DFT results

Crystal; Case; Theory; Remark; Result
low-density amorphous InGaZnO4 (5.24 g/cm³); "Zn atom (bonded to 4 O; 2.60 Å from the defect) at interstitial H (charge +1; as a hydroxyl; nearest metals Zn at 2.6 Å, Zn at 2.6 Å, In at 2.8 Å, In at 2.9 Å and Ga at 3.2 Å)"; HSE06 on r2SCAN geometries; "such values missed their lab check; a learned potential made the glass"; ⁶⁷Zn C_Q -19.4 MHz
amorphous In-Ga-Zn oxide (In:Ga:Zn = 1:1:2); Zn atom (bonded to 4 O at 1.96 to 2.04 Å), defect-free, quenched sample 1; LAK on r2SCAN geometries; "such values missed their lab check; a learned potential made the glass"; ⁶⁷Zn C_Q 9.7 MHz
amorphous In-Ga-Zn-O (In:Ga:Zn = 1:3:6); "Zn atom (bonded to 4 O; 3.68 Å from the defect) (the higher in coupling of 2 such) at an O vacancy holding one H (charge -1; as H on metal; the missing O was bonded to 1 Ga and 3 Zn; nearest metals Zn at 1.4 Å, Zn at 1.4 Å, Zn at 1.6 Å, Zn at 3.4 Å and Zn at 3.4 Å)"; HSE06 on r2SCAN geometries; "such values missed their lab check; a learned potential made the glass; metals trap two of the electrons, and in HSE06 such forms are almost never as stable as charge +1"; ⁶⁷Zn C_Q 33.6 MHz
amorphous In-Ga-Zn-O (In:Ga:Zn = 1:1:4); "Zn atom (bonded to 4 O; 3.82 Å from the defect) at an O vacancy holding one H (charge -1; as H on metal; the missing O was bonded to 1 In, 1 Ga and 2 Zn; nearest metals Zn at 1.6 Å, In at 1.6 Å, Zn at 2.1 Å, Zn at 2.4 Å and Ga at 2.9 Å)"; r²SCAN; "such values missed their lab check; a learned potential made the glass; it may ionize in a larger cell; metals trap two of the electrons, and in HSE06 such forms are almost never as stable as charge +1"; "⁶⁷Zn C_Q -15.0 MHz; EFG asymmetry parameter η 0.67"
amorphous In-Ga-Zn-O (In:Ga:Zn = 1:2:1); Zn atom (bonded to 5 O at 1.95 to 2.33 Å), quenched structure 1, no defects; HSE06 on r2SCAN geometries; "such values missed their lab check; a learned potential made the glass"; ⁶⁷Zn C_Q 15.3 MHz
amorphous gallium zinc oxide with an atomic Ga:Zn ratio of 2:1; "Zn atom (bonded to 4 O; to 5 O without the defect; 2.43 Å from the defect) at interstitial H (charge +1; as a hydroxyl; nearest metals Zn at 2.2 Å, Zn at 2.4 Å, Zn at 2.5 Å, Ga at 2.7 Å and Zn at 2.9 Å)"; HSE06 on r2SCAN geometries; "such values missed their lab check; a learned potential made the glass"; ⁶⁷Zn C_Q -22.3 MHz
amorphous indium zinc oxide with an atomic In:Zn ratio of 1:3; Zn atom (bonded to 4 O at 1.92 to 2.13 Å), quenched structure 1, no defects; r²SCAN; "such values missed their lab check; a learned potential made the glass; the sign means little, as η is near 1"; "⁶⁷Zn C_Q 33.9 MHz; EFG asymmetry parameter η 0.95"
amorphous In-Ga-Zn-O (In:Ga:Zn = 2:1:3); "Zn atom (bonded to 4 O; 2.39 Å from the defect) at an O vacancy (charge 0; the missing O was bonded to 1 In, 1 Ga and 2 Zn; nearest metals Zn at 1.7 Å, In at 1.7 Å, Ga at 2.0 Å, Zn at 2.4 Å and Zn at 3.5 Å)"; LAK on r2SCAN geometries; "such values missed their lab check; a learned potential made the glass; it may ionize in a larger cell; includes a lasting rearrangement of the glass; the sign means little, as η is near 1"; ⁶⁷Zn C_Q -16.7 MHz
amorphous In-Ga-Zn oxide (In:Ga:Zn = 1:3:2); "Zn atom (bonded to 4 O and 1 H; to 4 O without the defect; 1.91 Å from the defect) at interstitial H (charge -1; as H on metal; nearest metals In at 1.7 Å, Zn at 1.9 Å, Ga at 2.3 Å, Ga at 2.9 Å and In at 3.3 Å)"; LAK on r2SCAN geometries; "such values missed their lab check; a learned potential made the glass; usually not the lowest form at this charge"; ⁶⁷Zn C_Q -22.8 MHz
amorphous indium zinc oxide with an atomic In:Zn ratio of 1:5; "Zn atom (bonded to 4 O; 1.98 Å from the defect) at an O vacancy (charge +2; the missing O was bonded to 4 Zn; nearest metals Zn at 2.0 Å, Zn at 2.4 Å, Zn at 2.4 Å, Zn at 2.5 Å and Zn at 3.2 Å)"; r²SCAN; "such values missed their lab check; a learned potential made the glass; includes a lasting rearrangement of the glass; the sign means little, as η is near 1"; "⁶⁷Zn C_Q 15.5 MHz; EFG asymmetry parameter η 0.94"
amorphous In-Ga-Zn-O (In:Ga:Zn = 2:2:1); "Zn atom (bonded to 4 O; 2.44 Å from the defect) at interstitial H (charge -1; as a hydroxyl; nearest metals Ga at 2.4 Å, Zn at 2.4 Å, Ga at 2.6 Å, In at 2.8 Å and Zn at 2.9 Å)"; r²SCAN; "such values missed their lab check; a learned potential made the glass; it may ionize in a larger cell; metals trap two of the electrons, and in HSE06 such forms are almost never as stable as charge +1"; "⁶⁷Zn C_Q 18.2 MHz; EFG asymmetry parameter η 0.77"
amorphous In-Ga-Zn-O (In:Ga:Zn = 2:1:2); "Zn atom (bonded to 6 O; to 5 O without the defect; 3.66 Å from the defect) at an O vacancy (charge 0; the missing O was bonded to 1 In and 2 Ga; nearest metals Ga at 1.2 Å, In at 1.9 Å, Ga at 2.1 Å, Ga at 3.3 Å and Zn at 3.4 Å)"; LAK on r2SCAN geometries; "such values missed their lab check; a learned potential made the glass; it may ionize in a larger cell"; ⁶⁷Zn C_Q 17.7 MHz
amorphous In-Ga-Zn oxide (In:Ga:Zn = 5:1:3); "Zn atom (bonded to 5 O; to 4 O without the defect; 2.12 Å from the defect) at an O vacancy (charge +2; the missing O was bonded to 3 In and 1 Zn; nearest metals Zn at 2.1 Å, In at 2.5 Å, In at 2.8 Å, In at 2.9 Å and Zn at 3.2 Å)"; LAK on r2SCAN geometries; "such values missed their lab check; a learned potential made the glass; includes a lasting rearrangement of the glass; the sign means little, as η is near 1"; ⁶⁷Zn C_Q -15.2 MHz
amorphous Ga-Zn oxide (Ga:Zn = 1:1); "Zn atom (bonded to 4 O and 1 H; to 4 O without the defect; 1.76 Å from the defect) at interstitial H (charge -1; as H on metal; nearest metals Zn at 1.7 Å, Zn at 1.8 Å, Ga at 2.5 Å, Zn at 3.1 Å and Ga at 3.3 Å)"; HSE06 on r2SCAN geometries; "such values missed their lab check; a learned potential made the glass; usually not the lowest form at this charge"; ⁶⁷Zn C_Q 14.8 MHz
amorphous In-Ga-Zn-O (In:Ga:Zn = 3:1:1); "Zn atom (bonded to 5 O; 3.35 Å from the defect) at an O vacancy (charge 0; the missing O was bonded to 2 In and 1 Zn; nearest metals In at 1.7 Å, Zn at 1.8 Å, In at 1.9 Å, In at 3.3 Å and Zn at 3.3 Å)"; LAK on r2SCAN geometries; "such values missed their lab check; a learned potential made the glass; it may ionize in a larger cell; includes a lasting rearrangement of the glass"; ⁶⁷Zn C_Q -13.8 MHz
amorphous In-Ga-Zn oxide (In:Ga:Zn = 2:1:1); "Zn atom (bonded to 5 O; 3.70 Å from the defect) at an O vacancy (charge 0; the missing O was bonded to 2 Ga and 1 Zn; nearest metals Zn at 1.5 Å, Ga at 1.6 Å, Ga at 2.3 Å, Ga at 2.5 Å and Ga at 3.4 Å)"; r²SCAN; "such values missed their lab check; a learned potential made the glass"; "⁶⁷Zn C_Q -20.3 MHz; EFG asymmetry parameter η 0.80"
amorphous In-Ga-Zn-O (In:Ga:Zn = 4:1:1); Zn atom (bonded to 5 O at 1.97 to 2.28 Å), quenched structure 3, no defects; r2SCAN with semicore states; "such values missed their lab check; a learned potential made the glass"; ⁶⁷Zn C_Q 33.4 MHz
amorphous In-Ga-Zn-O (In:Ga:Zn = 4:2:3); "Zn atom (bonded to 5 O; 3.45 Å from the defect) at an O vacancy holding one H (charge +1; as H on metal; the missing O was bonded to 2 In and 1 Ga; nearest metals Ga at 1.7 Å, In at 2.2 Å, In at 2.3 Å, Zn at 2.7 Å and Zn at 3.5 Å)"; r²SCAN; "such values missed their lab check; a learned potential made the glass; the sign means little, as η is near 1"; "⁶⁷Zn C_Q 14.5 MHz; EFG asymmetry parameter η 0.94"
amorphous In-Zn oxide (In:Zn = 1:1); Zn atom (bonded to 4 O at 1.90 to 2.09 Å), defect-free, quenched sample 1; r²SCAN; "such values missed their lab check; a learned potential made the glass; the sign means little, as η is near 1"; "⁶⁷Zn C_Q -31.0 MHz; EFG asymmetry parameter η 0.90"
amorphous gallium zinc oxide with an atomic Ga:Zn ratio of 1:5; "Zn atom (bonded to 4 O; 3.95 Å from the defect) at interstitial H (charge -1; as a hydroxyl; nearest metals Zn at 2.2 Å, Ga at 2.3 Å, Zn at 2.5 Å, Zn at 2.6 Å and Zn at 2.7 Å)"; LAK on r2SCAN geometries; "such values missed their lab check; a learned potential made the glass; metals trap two of the electrons, and in HSE06 such forms are almost never as stable as charge +1; includes a lasting rearrangement of the glass"; ⁶⁷Zn C_Q -17.0 MHz